Computed values

Crystal	Symmetry	System	Method	Remark	net magnetic moment μ [μB per atom]
tetragonal Fe<sub>2</sub>PtPdNi<sub>2</sub>	No. 123	(110) surface plane, t<sub>film</sub> = 7.4 Å	WC	-	1.31
YbRu<sub>2</sub>Si<sub>2</sub>	-	(100)-cut slab, ≈8 Å thick, Ru → Co substitution at the outermost Ru sites	DFT-r2SCAN	4f moments left out	0.20
hexagonal MnFe<sub>2</sub>Co	No. 187	(11-20) surface plane, t<sub>film</sub> = 4.9 Å	DFT-PBEsol	-	2.28
tetragonal CeTeCl	No. 129	(001) surface plane, t<sub>film</sub> = 8.1 Å	DFT (LDA)	-	0.33
UPO4Cl	Cmcm	-	DFT-HSE06	-	0.29
rhombohedral NaTbS<sub>2</sub>	No. 166	-	PBEsol+SOC	-	1.48
tetragonal Fe<sub>8</sub>Pt	No. 139	(100) surface plane, t<sub>film</sub> = 12.8 Å	vdW-DF2	-	2.16
Fe4Pt	I4/m	(110) surface, 13.8 Å film	r2SCAN+rVV10	-	2.46